Computed values

Crystal, Case, Functional, Remark, "Lower bound on log10 of the ratio of uptake rates, Ru(0001) to SiO2, at 150 °C", "Upper bound of log_10(r_Ru(0001)/r_SiO2), r = uptake rate, at 150 °C"
clean Ru(0001) vs. amorphous SiO2 with 4.1 OH/nm², "initial uptake of (2,4-dimethylpentadienyl)(ethylcyclopentadienyl)ruthenium after the inhibitor acetylacetone (enol) (100 Pa; a layer with a one-molecule gap in each cell wherever it stays), p_precursor = 10 Pa", transition-state theory on optB88-vdW//r2SCAN+rVV10 (no better than guessing on published processes), "r2SCAN+rVV10 missed its lab check on sticking probabilities; first steps on ideal surfaces, not a film's selectivity; one patch of a glass that a learned potential made; the limits are for a further step that takes 1 s or no time; the slab has a lower form; this approach missed its lab check on selectivity; uptake on Ru(0001) may be too high; uptake on SiO2 is rough", 0.0, 4.2